{"compound": "Mn2Rh3Sb", "space_group": "P-3m1", "method": "MACE-MPA-0 (machine-learned potential)", "formation energy [eV atom⁻¹]": -0.34}
{"compound": "Pd4P", "space_group": "I41/a", "method": "mBEEF", "remark": "doubtful: it includes the strain energy of another functional's geometry", "formation energy [eV atom⁻¹]": -0.43}